Computed values

## trigonal TlAgSnF6 (space group P312)
r²SCAN results
energy above hull: 22 meV/atom
cohesive energy: 3.74 eV/atom
density: 5.24 g/cm³
formation energy with spin-orbit coupling: -2.217 eV/atom

## monoclinic KBaB5O9 (space group P21/c)
r2SCAN shifted to the HSE06 gap results
refractive index at long wavelengths: 1.58
electronic permittivity: 2.49
refractive index at 589 nm: 1.59
birefringence at long wavelengths: 0.030
birefringence at 589 nm: 0.031
Abbe number: 77

## Sr2AsN2 (space group C2/m)
r²SCAN results
gap slope with pressure: -62.1 meV/GPa
calculated gap slope with log volume: 1.90 eV
calculated least direct gap slope with log volume: 1.21 eV
log moment slope with log volume: 0.71
hydrostatic bulk modulus: 30.6 GPa

## triclinic C12H16Cl3N8Rh (space group P-1)
r2SCAN+rVV10 results
calculated band gap: 2.7 eV

## orthorhombic Zn2InGa4 (space group Immm)
r²SCAN results
states at the Fermi level: 0.37 per eV per atom

## tetragonal NbFe4Ni15 (space group P4/mmm)
r²SCAN results
mean Bader charge (Nb): 1.27 e
mean Bader charge (Fe): 0.53 e
mean Bader charge (Ni): -0.23 e

## tetragonal CaMg2Zn (space group P4/nmm)
r²SCAN results
absorption of a small sphere in water (400 to 700 nm): 19 μm²/μm³
absorption of a small sphere in water (700 to 1350 nm): 2.8 μm²/μm³

## monoclinic C8H12Cl3N5Os (space group C2/c)
r2SCAN+rVV10 results
mean Bader basin volume (Os): 12.6 Å³
mean Bader basin volume (C): 10.2 Å³
mean Bader basin volume (N): 12.6 Å³
mean Bader basin volume (H): 5.8 Å³
mean Bader basin volume (Cl): 29.6 Å³

## tetragonal CuAu12Zn3 (space group P4/mmm)
r²SCAN results
wavelength (dip in reflectance): 520 nm
reflectance (dip in reflectance): 41 %

## tetragonal AgZn2MnS4 (space group I-42m)
r²SCAN results
reflectance (450 nm): 20 %
reflectance (550 nm): 13 %
reflectance (633 nm): 10 %
reflectance (650 nm): 9 %

## tetragonal BaPd2AsP (space group I4/mmm)
r²SCAN results
permittivity at 633 nm (ε1): 0.94
permittivity at 633 nm (ε2): 9.8

## tetragonal Sc5Zr4Zn (space group P4/mmm)
r²SCAN results
width of hyperbolic range: 0.00 eV
mean interband ε2 from 800 to 2500 nm: 44

## double perovskite Ba2TmRuO6
r²SCAN results
electrons per atom (filled shells, Ba 5p): 5.9
band centre from the valence band top (filled shells, Ba 5p): -11.25 eV
electrons per atom (filled shells, Tm 5d): 1.4
band centre from the valence band top (filled shells, Tm 5d): -3.28 eV
electrons per atom (filled shells, Ru 4d): 5.5
band centre from the valence band top (filled shells, Ru 4d): -4.22 eV

## sarcopside-type Co3(PO4)2 (space group P21/c)
r2SCAN+U results
field gradient Vzz (P): 2.38 ×10²¹ V/m²
field gradient's asymmetry (P): 0.22

## rhombohedral Sc4RhZn2Al (space group R-3m)
r²SCAN results
plasma frequency: 3.34 eV
rms Fermi velocity: 3.66 ×10⁵ m/s
resistivity times mean free path: 18.0 ×10⁻¹⁶ Ω m²
lowest plasma frequency: 3.16 eV
highest plasma frequency: 3.42 eV
resistivity times mean free path along best axis: 17.0 ×10⁻¹⁶ Ω m²

## orthorhombic BaPbGeO4 (space group P212121)
r²SCAN results
electron density of states mass: 5.4 m_e
effective density of conduction states at 300 K: 3.1e+20 per cm³
distance to the next conduction band: 0.00 eV
hole mass: 2.7 m_e
hole density of states mass: 5.8 m_e
effective density of valence states at 300 K: 3.5e+20 per cm³

## rhombohedral K2NaYI6 (space group R3)
r2SCAN+rVV10 results
nearest neighbours (Y–I): 3.02 Å
nearest neighbours (Na–I): 3.12 Å
nearest neighbours (K–I): 3.46 Å

## orthorhombic Ca4Mn2O7 (space group Cmce)
r2SCAN+U results
electron density of states mass: 22 m_e
effective density of conduction states at 300 K: 2.7e+21 per cm³
distance to the next conduction band of its spin: 0.00 eV
hole mass: 1.7 m_e
hole density of states mass: 4.1 m_e
effective density of valence states at 300 K: 2.1e+20 per cm³

## orthorhombic ZrV3B4 (space group Pmm2)
r²SCAN results
permittivity at 633 nm (ε1): 3.7
permittivity at 633 nm (ε2): 21

## tetragonal Mn4Co3Ni (space group P4/mmm)
r²SCAN results
field gradient Vzz (Ni): -1.76 ×10²¹ V/m²
field gradient's asymmetry (Ni): 0.00
quadrupole coupling size (Ni): 6.89 MHz
highest NQR line (Ni): 3.44 MHz

## BaIr2PdGa4 (space group R-3m)
r²SCAN results
remark: metallic, and in good metals electrons carry most of the heat
bulk over shear modulus: 2.00
longitudinal sound speed: 3.99 km/s
transverse sound speed: 2.18 km/s
mean sound speed: 2.43 km/s
Debye temperature: 271 K
minimum lattice thermal conductivity: 0.65 W/(m K)

## triclinic C17H14O6S (space group P-1)
r2SCAN+rVV10 results
hole mass (at 9° from [01−1]): 7.0 m_e
hole mass (at 14° from [111]): 13 m_e
hole mass (at 18° from a): 29 m_e

## monoclinic BaGa(PO4)2 (space group C2/m)
r²SCAN results
log moment slope with log volume: 0.29
hydrostatic bulk modulus: 52.1 GPa

## SmTiGe (space group I4/mmm)
r²SCAN results
mean interband ε2 from 800 to 2500 nm: 20

## monoclinic MnVTe4 (space group P2/m)
r2SCAN + spin-orbit coupling results
magnetic anisotropy constant: 1.51 MJ/m³
magnetic anisotropy energy: 0.76 meV per magnetic atom
magnetic anisotropy field: 11 T
magnetic hardness parameter: 4.16
bound on the energy product: 22 kJ/m³
spin magnetisation: 0.33 T

## monoclinic BaAg(SeO3)2 (space group C2/c)
r²SCAN results
electron density of states mass: 8.1 m_e
effective density of conduction states at 300 K: 5.8e+20 per cm³
distance to the next conduction band of its spin: 0.00 eV
hole mass: 15 m_e
hole density of states mass: 11 m_e
effective density of valence states at 300 K: 9e+20 per cm³

## orthorhombic Na4Cr2O8·3H2O (space group Fdd2)
r²SCAN results
volume: 11 Å³ per atom

## orthorhombic Rb2MnSe2 (space group Ibam)
r2SCAN+rVV10 results
electron effective mass: 0.36 electron masses

## CsUNb2O8 (space group P-3m1)
r2SCAN+U results
electron density of states mass: 3.0 m_e
effective density of conduction states at 300 K: 1.3e+20 per cm³
distance to the next conduction band of its spin: 0.00 eV
distance to the conduction bottom of the other spin: 0.30 eV
hole density of states mass: 24 m_e
effective density of valence states at 300 K: 3e+21 per cm³

## Cu3P8S6Cl3 (space group Pnma)
r2SCAN + spin-orbit coupling results
valence spin splitting: 0.00 meV
valence spin splitting coefficient α: 0.00 eV Å
conduction spin splitting: 0.00 meV
conduction spin splitting coefficient α: 0.00 eV Å

## hexagonal YCuPb (space group P63mc)
r²SCAN results
interband ε2 (0.5 eV): 2.3
interband ε2 (0.75 eV): 5.3
interband ε2 (1 eV): 22
interband ε2 (1.25 eV): 17
interband ε2 (1.5 eV): 17
interband ε2 (2 eV): 36

## Hf6C (space group P-31m)
r²SCAN results
unscreened plasma energy of free electrons: 2.40 eV
least unscreened plasma energy over polarisations: 2.16 eV
lowest plasmon: 8.78 eV
sunlight absorbed by an opaque piece: 46 %
daylight through a 10 nm film: 21 %
width of hyperbolic range: 0.00 eV